First-principles data

[PBEsol ΔSCF on r2SCAN+rVV10 geometries] bare rutile TiO2(110), surface Ti atom (bonded to 5 O, and to N of the adsorbate; 0.9 Å below the adsorbate-free surface's top heavy atom) beside reacted Hf(NMe2)4 (split into C6H18HfN3 (on O and Ti) and C2H6N (on Ti)), coverage 0.87 per nm² (remark: its lab check passed, but had no case like this; other products may be lower; less sure, as electrons probably drifted into a level that the hole pulls down; less sure for a transition metal in a compound): binding energy offset of the titanium 2p3/2 photoemission peak from the substrate's own peak = -0.27 eV